We ran r2SCAN+SOC on the (101) surface of W2Mo (I4/mmm) (11.9 Å film) and found that its electron work function is 4.1 eV.
We ran LDA on the (110) surface of magnesium rhodium antimonide MgRhSb (F-43m, No. 216) (film thickness 13.1 Å) and found that its electron work function is 4.4 eV.
When the (010) surface of double perovskite La2ZnRhO6 (film thickness 11.3 Å) is calculated with SOGGA, the electron work function is 4.9 eV.
When the (010) surface of ZrNbNiP (P21/m) (5.3 Å film) is calculated with PBEsol, the electron work function is 3.8 eV.
We ran r²SCAN on the (010) surface of intermetallic Pt2AuZn6 (C2/m, No. 12) (film thickness 5.7 Å) and found that its electron work function is 4.5 eV.
We ran WC on the (101) surface of intermetallic LaNi4Zn2 (I4/mmm, No. 139) (film thickness 11.7 Å) and found that its electron work function is 4.1 eV.
We ran PBEsol on the (110) surface of intermetallic LaScZn2 (P4/mmm, No. 123) (film thickness 4.9 Å) and found that its electron work function is 3.2 eV.
We ran HSEsol on the (10-10) surface of intermetallic ZrPd4Al3 (R-3m, No. 166) (film thickness 6.3 Å) and found that its electron work function is 4.0 eV.
When a (110) film of intermetallic Ti2MoMn3 (thickness: approx. 8 Å) is calculated with r²SCAN (remark: doubtful), the electron work function is 4.6 eV.
When the (10-10) surface of intermetallic La3RuIn (P63/mmc, No. 194) (film thickness 19.5 Å) is calculated with BLYP, the electron work function is 1.9 eV.
We ran PBEsol on the (10-11) surface of titanium carbide Ti4C (R-3m, No. 166) (film thickness 10.3 Å) and found that its electron work function is 3.3 eV.
We ran HSE06 on the (11-20) surface of strontium nickel copper silicide SrNiCuSi (R3m, No. 160) (film thickness 4.0 Å) and found that its electron work function is 3.1 eV.